single Bi adatom at an A step (with a square microfacet) of Ni(111)
functional: transition-state theory on r2SCAN+rVV10 with RPBE's prefactor
remark: this method missed its lab check on barriers; only a scale, as the barrier is under 3 kT
adatom jump rate per path on the terrace at 250 °C: 6.8e+10 s⁻¹
adatom jump rate per path on the terrace at 400 °C: 1.2e+11 s⁻¹

single Sb adatom at an A step (with a square microfacet) of Hf(0001)
functional: transition-state theory on RPBE with PBEsol's prefactor
remark: the same calculation in r2SCAN+rVV10 missed its lab check on barriers; the program warned about an electronic state; the slab's magnetism may be an artefact; only a scale, as the barrier is under 3 kT
adatom jump rate per path on the terrace at 100 °C: 6.9e+10 s⁻¹
adatom jump rate per path on the terrace at 250 °C: 1.6e+11 s⁻¹
adatom jump rate per path on the terrace at 400 °C: 2.6e+11 s⁻¹

single Ni adatom at an A step (with a square microfacet) of Pd(111)
functional: transition-state theory on r2SCAN+rVV10 with PBEsol's prefactor
remark: this method missed its lab check on barriers; the slab's magnetism may be an artefact
adatom jump rate per path on the terrace at 25 °C: 5.7e+09 s⁻¹
adatom jump rate per path on the terrace at 100 °C: 2e+10 s⁻¹
adatom jump rate per path on the terrace at 250 °C: 8.2e+10 s⁻¹

Co/Mg(0001) (single adatom, B step, triangular microfacet)
functional: transition-state theory on r2SCAN+rVV10
remark: this method missed its lab check on barriers; the search for paths was incomplete; the adatom is metastable, as it's lower once it enters or rearranges the surface; a saddle lies slightly off the traced path; only a scale, as the barrier is under 3 kT
adatom jump rate per path on the terrace at 25 °C: 1.5e+12 s⁻¹
adatom jump rate per path on the terrace at 100 °C: 1.7e+12 s⁻¹
adatom jump rate per path on the terrace at 250 °C: 1.8e+12 s⁻¹
adatom jump rate per path on the terrace at 400 °C: 1.9e+12 s⁻¹

single Zn adatom at a close-packed step on the Mo(110) surface
functional: transition-state theory on PBEsol with r2SCAN+rVV10's prefactor
remark: the same calculation in r2SCAN+rVV10 missed its lab check on barriers
adatom jump rate per path on the terrace at 25 °C: 1e+08 s⁻¹
adatom jump rate per path on the terrace at 100 °C: 7.4e+08 s⁻¹
adatom jump rate per path on the terrace at 250 °C: 6.9e+09 s⁻¹
adatom jump rate per path on the terrace at 400 °C: 2.4e+10 s⁻¹

single Ni adatom at a close-packed step on the Nb(110) surface
functional: transition-state theory on PBEsol
remark: the same calculation in r2SCAN+rVV10 missed its lab check on barriers
adatom jump rate per path on the terrace at 25 °C: 200000 s⁻¹
adatom jump rate per path on the terrace at 100 °C: 5e+06 s⁻¹
adatom jump rate per path on the terrace at 250 °C: 1.9e+08 s⁻¹
adatom jump rate per path on the terrace at 400 °C: 1.5e+09 s⁻¹

a single Au adatom at a B step (with a triangular microfacet) of Pt(111)
functional: transition-state theory on r2SCAN+rVV10 with PBEsol's prefactor
remark: this method missed its lab check on barriers; the slab's magnetism may be an artefact
adatom jump rate per path on the terrace at 25 °C: 2.8e+09 s⁻¹
adatom jump rate per path on the terrace at 100 °C: 9.6e+09 s⁻¹
adatom jump rate per path on the terrace at 250 °C: 3.9e+10 s⁻¹

Au/Re(0001) (single adatom, B step, triangular microfacet)
functional: transition-state theory on PBEsol with r2SCAN+rVV10's prefactor
remark: the same calculation in r2SCAN+rVV10 missed its lab check on barriers
adatom jump rate per path on the terrace at 25 °C: 6.9e+08 s⁻¹
adatom jump rate per path on the terrace at 100 °C: 3.2e+09 s⁻¹
adatom jump rate per path on the terrace at 250 °C: 1.8e+10 s⁻¹
adatom jump rate per path on the terrace at 400 °C: 4.7e+10 s⁻¹